cubic CaY2O4 (Fd-3m, cubic), H interstitial; derived from HSE06, and from the study of a defect (r2SCAN, against HSE06's band edges); defect formation energy of hydrogen in the +1 charge state at the hydrogen donor transition level 2.18 eV